Q: What does r²SCAN+rVV10 give for θ-TaN(0001) with a full layer of NH in the next N sites and adsorbed CO2 (coverage 1.12 per nm², intact) (remark: an idealized termination)?
A: The minimum nonbonded O(ads)···H(surf) distance is 2.44 Å and the largest C-O bond length change upon adsorption is 0.001 Å.

Task: estimate the PBEsol (partly with r²SCAN force constants) + T-matrix result for interstitial aluminum in cubic boron nitride (charge +1) (remark: not checked against measurements; the defect's scattering is probably a little low; a charged defect's resonance can depend on the cell's size; from a small supercell, whose images affect the defect strongly).
Answer: lowest phonon scattering resonance frequency (sharp or broad) from phase-shift analysis 5.3 THz